Computed values

ZrSiO₄ (space group I4₁/amd), Si-site Al neighboring O-site F (AlSi–FO), charge -1, spin 1/2, about Cs symmetry, nucleus: O with 1 Si at 1.62 Å and 2 Zr at 2.14 to 2.27 Å, 2.27 Å from the atom with the most spin; r2SCAN on HSE06 geometries (remark: in a test radical the isotropic part was over 25% off the all-electron value); isotropic ¹⁷O HFCC: 0.83 MHz; anisotropic ¹⁷O hyperfine coupling constant b (A∥ = a + 2b): -0.36 MHz